[LAK on r²SCAN geometries] InGaZnO₄ in the amorphous state, O atom (bonded to 3 In and 1 Zn; 2.94 Å from the defect) at an O vacancy (charge 0; the missing O was bonded to 1 In, 1 Ga and 2 Zn; nearest metals In at 1.7 Å, Ga at 1.7 Å, Zn at 2.4 Å, Zn at 2.8 Å and In at 3.6 Å) (remark: such values missed their lab check; a learned potential made the glass): nuclear quadrupole coupling constant C_Q of ¹⁷O = 1.25 MHz